First-principles data

| compound | space group | functional | ΔE_f [eV per atom] |
|---|---|---|---|
| NbMoCo10 intermetallic | R-3 | SevenNet-l3i5 (machine-learned potential) | -0.02 |
| Cu2C3S3 | P-1 | PET-MAD-S 1.6 (machine-learned potential) | -0.02 |